DFT results

| crystal | symmetry | system | theory | remark | result | experimental value |
|---|---|---|---|---|---|---|
| ZrTiS6 | Pm | - | PET-OMat-S+D3(BJ) (machine-learned potential) | - | mean atomic volume 18.9 Å³/atom | - |
| ZrHf2S6 | C2/m | isolated sheet, 1 ML | vdW-DF-cx | - | ionisation energy 6.43 eV | - |
| MgSb2 | P21/m | - | DFT-PBEsol | - | average DOS within approximately ±0.2 eV of the Fermi level 0.330 states/eV per atom | - |
| 3C-AlN | - | - | SevenNet-l3i5 (machine-learned potential) | - | Hill shear modulus 112.4 GPa; Hill-averaged Young's modulus 285.2 GPa; c11 285.6 GPa; c12 165.3 GPa; c44 170.8 GPa; ν_H 0.269 | AlN (P63mc): shear modulus = 131 GPa (ceramic, average over several tests, plate impact tests), Young's modulus = 350 GPa (typical value), Poisson's ratio = 0.25 (ceramic, hot-pressed) |
| Ga2TeSe | P3m1 | isolated sheet, number of layers: 4 | r²SCAN+D3(BJ) | doubtful | electron affinity χ 5.02 eV | - |
| rutile VO2 | - | (100) facet, 4.5 Å thick film | DFT-PBE | - | work function 5.35 eV | VO2 (P21/c): work function = 4.81 eV |
| Zn3HgCd2Te6 | P3m1 | neutral vacant Cd site (Va_Cd) (site 2 of 2), calculated in a cell of 36 atoms | DFT-PBEsol | - | mean outward relaxation of the nearest neighbours around the defect -0.345 Å; maximum host-atom displacement 0.373 Å | - |
| WZ InP | - | (10-10) facet, 10.7 Å thick film | PET-OMAD-S (machine-learned potential) | - | surface energy γ 0.61 J/m2 | InP (F-43m): surface energy = 0.86 J/m² (single crystal, (110) face, indentation bend fracture) |
| zinc-blende CdS | - | (110) facet, 6.2 Å thick film | DFT-PBEsol | - | electron affinity χ 4.12 eV | CdS (P63mc): electron affinity = 4.5 eV |
| CoMnS2 | R-3m | (11-20) facet, 5.3 Å thick film | DFT-PBE | - | average nearest-neighbor distance ⟨d_NN⟩ 2.277 Å; extent of the slab's atomic coordinates along the surface normal 3.259 Å; shortest interatomic distance d_min 2.177 Å | - |
| Li3Al2 | R-3m | (10-11) surface, 11.1 Å film | r²SCAN+D3(BJ) | - | average DOS within approximately ±0.2 eV of the Fermi level 0.280 states/eV per atom | - |
| NbTaK2O6 | P4/mmm | N replacing O (N_O) (next to 2 Ta), site fraction 1/18 | DFT-PBEsol | - | cell parameter a 4.001 Å; unit cell dimension c 7.985 Å; average nearest-neighbor distance at the 2-coordinate dopant site 2.011 Å; per-atom volume change ΔV/V_0 0.761 % | - |
| Al2AsP | P3m1 | - | HSE06@PBE | - | theoretical widest gap in the density of states around E_F 1.913 eV; theoretical E_gap (HOMO-LUMO) 1.913 eV | - |
| Al4NiPt2Ru | Pmmm | - | PET-OMat-S (machine-learned potential) | - | bulk modulus K 182 GPa | - |
| Sn2CuAu | P-3m1 | - | DFT-PBEsol | - | mean atomic volume 20.3 Å³/atom | - |
| AlBP2 | - | isolated sheet | PBE+D3 | - | ionisation energy 5.19 eV | - |